Calculated properties

compound & case & functional & remark & result \\
\hline
amorphous InGaZnO_x (In/Ga/Zn molar ratio 3/2/1) & Ga atom (neighbours O at 1.84, 1.85 and 1.89 Å; H at 1.53 Å; nearest metal In at 3.00 Å; 1.53 Å from the defect) at interstitial H (charge -1; as H on metal; nearest metals Ga at 1.5 Å, In at 2.3 Å, Ga at 3.4 Å, Ga at 3.7 Å and Zn at 3.8 Å) & r2SCAN ΔSCF & not checked against measurements; a learned potential made the glass; usually not the lowest form at this charge; includes a lasting rearrangement of the glass; without the cell's charged background, about 0.2 eV higher per unit of positive charge & core-electron binding energy shift ΔCEBE of Ga 2p from the Ga mean in the defect-free film 0.10 eV \\
slab of GaN with SiO$_{2}$-covered polar faces & Ga atom (bonded to 3 N at 1.85 to 1.87 Å; 0.0 Å from the defect's centre; 1.1 Å into the GaN from the interface at the Ga face (0001) of GaN) at a Ga dangling bond (backed by three N) (charge +1; 1.1 Å into the GaN from the interface at the Ga face (0001) of GaN) in a stack & r2SCAN ΔSCF on HSE06 geometries & atoms' shifts narrowly missed their lab check; one small model of the interface & Ga 2p CLS vs. the same atom with the defect absent 1.82 eV \\
amorphous indium gallium oxide with an atomic In:Ga ratio of 1:2 & Ga atom (neighbours O at 1.89, 1.90, 1.96 and 2.02 Å; H at 1.69 Å; nearest metal In at 3.09 Å; 1.69 Å from the defect) at interstitial H (charge -1; as H on metal; nearest metals Ga at 1.7 Å, In at 1.9 Å, Ga at 3.1 Å, Ga at 3.2 Å and In at 3.2 Å) & r2SCAN ΔSCF & not checked against measurements; a learned potential made the glass; usually not the lowest form at this charge; includes a lasting rearrangement of the glass; without the cell's charged background, about 0.2 eV higher per unit of positive charge & core-electron binding energy shift ΔCEBE of Ga 2p from the Ga mean in the defect-free film 0.12 eV \\
amorphous In-Ga-Zn oxide (In:Ga:Zn = 1:2:1) & Ga atom (with a share of the trapped electrons; neighbours O at 1.86, 1.98 and 1.99 Å; nearest metal Zn at 2.36 Å; 3.17 Å from the defect) at interstitial H (charge -1; as a hydroxyl; nearest metals Zn at 2.2 Å, Ga at 2.2 Å, In at 2.7 Å, Zn at 2.8 Å and Ga at 3.1 Å) & LAK ΔSCF on r2SCAN geometries & not checked against measurements; a learned potential made the glass; metals trap two of the electrons, and in HSE06 such forms are almost never as stable as charge +1; without the cell's charged background, about 0.2 eV higher per unit of positive charge & core-electron binding energy shift ΔCEBE of Ga 2p from the Ga mean in the defect-free film -0.66 eV \\
tetragonal GeO$_{2}$ & (Ga$_{Ge}$ + F$_{O}$) complex, charge 0, atom: Ga with 5 O at 1.87 to 1.94 Å and 1 F at 2.07 Å, part of the defect & r2SCAN ΔSCF & such values missed their lab check, which had only other elements & Ga 2p XPS chemical shift vs. Ga on the Ge site (q = -1) 0.76 eV; initial-state contribution to the Ga 2p core-level shift relative to substitutional Ga on the Ge site in charge state -1 0.73 eV; final-state component of the Ga 2p CLS (vs. Ga_Ge with q = -1) 0.03 eV \\
amorphous gallium zinc oxide with an atomic Ga:Zn ratio of 5:1 & Ga atom (with a share of the trapped electrons; neighbours O at 1.84, 1.97 and 1.98 Å; nearest metal Ga at 2.41 Å; 3.88 Å from the defect) at interstitial H (charge -1; as a hydroxyl; nearest metals Ga at 2.4 Å, Ga at 2.6 Å, Ga at 2.7 Å, Zn at 3.0 Å and Ga at 3.2 Å) & HSE06 ΔSCF on r2SCAN geometries & not checked against measurements; a learned potential made the glass; metals trap two of the electrons; without the cell's charged background, about 0.2 eV higher per unit of positive charge & core-electron binding energy shift ΔCEBE of Ga 2p from the Ga mean in the defect-free film -0.54 eV \\
zinc-blende AsGa & Be$_{Ga}$, charge -1, atom: Ga with 4 As at 2.45 to 2.47 Å, 3.9 Å from the defect & HSE06 ΔSCF on r2SCAN geometries & such values missed their lab check, which had only other elements; one k-point can split like atoms by about 0.3 eV & Ga 2p core-level shift relative to the perfect crystal -0.27 eV \\
amorphous Ga2O3 & Ga atom (with a share of the trapped electrons; neighbours O at 1.87, 1.88 and 1.91 Å; nearest metal Ga at 2.50 Å; 1.5 Å from the defect) at an O vacancy (charge 0; the missing O was bonded to 3 Ga; nearest metals Ga at 1.5 Å, Ga at 1.6 Å, Ga at 2.1 Å, Ga at 3.2 Å and Ga at 3.4 Å) & r2SCAN ΔSCF & not checked against measurements; a learned potential made the glass & core-electron binding energy shift ΔCEBE of Ga 2p from the Ga mean in the defect-free film -0.55 eV \\